When the (10-10) surface of Pt<sub>3</sub>Bi<sub>4</sub>Te<sub>2</sub> [#157] (18.3 Å film) is calculated with HISS, the density of states within about 0.2 eV of the Fermi energy is 0.347 states/eV per atom.
When ordered CuS<sub>0.5</sub>Te<sub>0.5</sub> [#122] is calculated with r²SCAN-L, the density of states within about 0.2 eV of the Fermi energy is 0.727 states/eV per atom.
When Cs<sub>2</sub>HgF<sub>5</sub> [#123] is calculated with HSE06 hybrid DFT, the density of states within about 0.4 eV of the Fermi energy is 0.348 states/eV per atom.
When the (010) surface of Zr<sub>2</sub>ZnAl [#38] (8.4 Å film) is calculated with HSE12s, the work function φ is 3.3 eV.
We ran DFT (PBEsol) on Sn<sub>5</sub>HgSe<sub>6</sub> [#12] and found that its formation energy from the elements is -0.4 eV/atom.
We ran HSE12s on a neutral native tungsten interstitial in ZrWN<sub>2</sub> [#187] (32-atom cell) and found that its density of states within about 0.4 eV of the Fermi energy is 0.310 states/eV per atom.
We ran HSE06 hybrid DFT on CoPt<sub>4</sub>Ni [#123] and found that its calculated VBM–CBM gap is 0.0 eV.
When a neutral missing copper atom (site 5 of 7) in Cu<sub>14</sub>ZnSn [#38] (48-atom cell) is calculated with HSE06 hybrid DFT, the density of states within about 0.4 eV of the Fermi energy is 0.233 states/eV per atom.
We ran HSEsol on a neutral missing magnesium atom (site 7 of 7) in Mg<sub>14</sub>GaSn [#38] (32-atom cell) and found that its density of states within about 0.4 eV of the Fermi energy is 0.332 states/eV per atom.
When C substituting for O in LaYSbO2 [I4mm] (1 in 10) is calculated with BEEF-vdW (remark: doubtful: it includes the strain energy of another functional's geometry), the energy of substitution is 8.5 eV.
When a neutral ytterbium antisite on the nickel site in C15 YbNi<sub>2</sub> (24-atom cell) is calculated with DFT (PBEsol) (remark: doubtful), the density of states within about 0.4 eV of the Fermi energy is 4.832 states/eV per atom.
We ran v2-sregTM on Co2N [Pbcn] and found that its density of states within about 0.4 eV of the Fermi energy is 0.965 states/eV per atom.